{"compound": "a-SiO2 (4.1 OH/nm²)", "system": "reaction O-H* + HfI4 → O-HfI3* + HI at a full inhibitor layer of (dimethylamino)trimethylsilane (bound by SiMe3(NMe2) + H* → SiC3H9* + C2H7N; 2.8 per nm²), less one molecule per cell,, in-plane cell area 1.45 nm²", "method": "r²SCAN+rVV10", "remark": "not checked against measurements; one patch of a glass that a learned potential made; the slab has a lower form", "apparent barrier (transition state vs. separated reactants) [eV]": -0.01, "barrier height measured from the adsorbed state [eV]": 0.69, "change in transition-state energy due to the inhibitor (inhibited − uninhibited, most favorable site on each) [eV]": 0.80, "reaction energy from the separated reactants to the adsorbed products [eV]": -0.39, "E(separated products) − E(separated reactants) [eV]": 0.01}